PET-OMat-S (machine-learned potential) predicts that Hf2ScRh2In3 (space group Ama2) has a vt (polycrystal) of 2.288 km s⁻¹ and a Debye temperature ΘD from the average sound velocity of 280.2 K.